C10H14N4NiO10 (P-1, no. 2), at a pressure of 2 GPa / rVV10 / magnetization M 0.1 μ_B/atom
GaAlPSb (Pmc21) / SCAN / hole effective mass (harmonic mean over directions) 0.218 m₀
VNi7 (Fm-3m, no. 225), +1% (001) biaxial strain / PET-OMat-S (machine-learned potential) / volume per atom 11 Å^3/atom
La2Ni4ZnGa3 (P-4m2, no. 115), under uniaxial strain of +1.2% in the [110] direction / r2SCAN / strain averaged over the two transverse directions -0.604 %
BaSrPb (P4/nmm) / PET-OMat-S (machine-learned potential) / C44 8.35 GPa / Hill-averaged Poisson ratio 0.260 / polycrystalline longitudinal sound velocity 2.477 km/s / polycrystalline transverse sound velocity 1.411 km/s / elastic Debye temperature θ_D 131.5 K
Mn2FeGa (P4/mmm, no. 123) / MS2 / ΔH_f -0.2 eV per atom
gallium orthovanadate (GaVO4) (C2/m, no. 12) / OFR2 (remark: doubtful) / electron band mass 1.78 m₀
Pt7Ni (Fm-3m), -1% uniaxial strain along [111] / PBEsol / DOS within ~0.2 eV of E_F 1.659 states/eV per atom / spin polarization near the Fermi level -25.70 % / maximum local spin moment 0.900 μB / elastic strain energy 1.148 meV per atom / applied uniaxial stress (σ > 0 for tension) -2.647 GPa